Within r2SCAN with HSE06 band edges, RhIn on InGaP2(001) (remark: this method failed its lab check) is found to have a barrier height Φ_Bn of 0.86 eV and a barrier height Φ_Bp of 0.87 eV.
Within r2SCAN+rVV10 with HSE06 band edges, cubic AlP(110) with a cubic LaPt2(110) overlayer (remark: this method failed a lab check: a barrier's change between two metals on one substrate) is found to have a barrier height Φ_Bn of 0.77 eV and a barrier height Φ_Bp of 1.49 eV.
rhombohedral Ni3S2(10-11) grown on cubic CaSe(100) was studied in r2SCAN+rVV10 (remark: this method failed a lab check: work of separation), where its separation work equals 1.21 J m⁻².
Within DFT-r2SCAN, a Ni3Si contact on AlN(0001) is found to have a γ_int of 2.31 J m⁻².
Within r2SCAN+rVV10, the TiN(110)/WSSe monolayer (S side down) junction is found to have an unrelaxed work of separation W_sep of 1.150 J m⁻², an out-of-plane spacing between the 2D layer and the electrode of 2.534 Å, a WF of the contact of 3.065 eV and a vacuum level shift on adding the 2D layer of 0.581 eV.
trigonal CaZn2As2(10-11) grown on hexagonal SrP(10-10) was studied in r2SCAN+rVV10, where its separation work equals 1.12 J m⁻², its shortest film–substrate distance equals 2.83 Å and its interfacial dipole equals 0.91 eV.
Within DFT-r2SCAN, MgIn on 6H-SiC(0001) is found to have a γ_int of 1.40 J m⁻².
Within DFT-r2SCAN, Cr3Mo on top of a-ZrO2 (remark: a learned potential made the glass; this method failed a lab check: effective work function on HfO₂) is found to have an effective workfunction Φ_eff of 4.082 eV.